Simulation summary

K4Mg3NiF12 in Im-3m by optB86b-vdW+U (remark: doubtful: it includes the strain energy of another functional's geometry) -> energy of mixing ΔE_mix (reference states: KNiF3 and KMgF3, both in space group Pm-3m) -2.055 meV/atom